Computed values

Compound	Symmetry	Case	Method	Remark	Result
Be₂Cd₂Zn₃S₇	Cm	-	r2SCAN	-	unit-cell parameter a 12.57 Å; b 3.756 Å; lattice parameter c 11.55 Å
NaRhSe₂(11-20) slab	R-3m	7.6 Å thick film	r2SCAN	-	specific surface energy 0.87 J/m²
Hf₃Zr₂CN₄	I4mm	phosphorus incorporated on the carbon sublattice, 1 in every 5 substituted	r2SCAN	-	substitutional energy 1.80 eV
CoNi2Cu	P4/mmm	-	LDA	-	net magnetization 0.63 Bohr magnetons per atom
CaPtCuGa₂(100) slab	P4/nmm	8.5 Å thick film	HSE06	doubtful: the cells may differ in a second way, such as a distortion that only some of them made, so their differences needn't come from the stated change	average DOS within approximately ±0.2 eV of the Fermi level 0.411 states/eV per atom
Ba₂Se₃(010) slab	P-1	19.6 Å thick film	PBEsol+D3(BJ)	-	E_vac − E_VBM 3.50 eV
Sr4SbBr5	C2/m	(010) surface, 9.2 Å film	GAM	-	calculated E_g^dir 0.783 eV
Mn₂As (dimanganese arsenide)	-	slab model of the (110) surface, ≈8 Å thick, Mn → Cu substitution at the outermost Mn sites	HISS	-	calculated bandgap 0.00 eV